Computed values

We ran HSE06 on a normal Hf-O bond in the near-interface region of HfSiO4 on Si(001) (1.4 Å into the amorphous HfSiO4 from interface 1, the upper (001) face of Si against HfSiO4, total charge 0, reaction: Hf-O + H2O → Hf-OH + H-O) (remark: one path at one site in one model; the bonds that change differ from those named; not checked against measurements) and found that its energy change from the isolated neutral site and gaseous H2O to the initial state is 0.02 eV, its energy at the top of the minimum-energy path relative to the unreacted neutral site and isolated H2O is 1.65 eV and its FS energy referenced to the separated reactants, neutral site and gas-phase H2O is 1.16 eV.